DFT results

According to r²SCAN, Ba2Rh3PdSn4 (space group P-4m2) has a V/N of 23.7 Å³ per atom. At the r²SCAN level, Mg2AgAuGa (space group P21/m) shows a V/N of 18.2 Å³ per atom. According to r²SCAN, Ba3Pd2In3 (space group Cmcm) has a V/N of 31.3 Å³ per atom. According to r2SCAN+rVV10, Ca4Sb3 (space group I-43d) has a V/N of 29.9 Å³ per atom. At the r²SCAN level, KNpTaO6 (space group Imma) shows a V/N of 17.0 Å³ per atom. At the r²SCAN level, Sr6RhRu2O12 (space group C2/m) shows a V/N of 13.7 Å³ per atom. At the r²SCAN level, CePdSi (space group P63/mmc) shows a V/N of 21.3 Å³ per atom. According to r²SCAN, SrGe3 (space group I4/mmm) has a V/N of 22.8 Å³ per atom.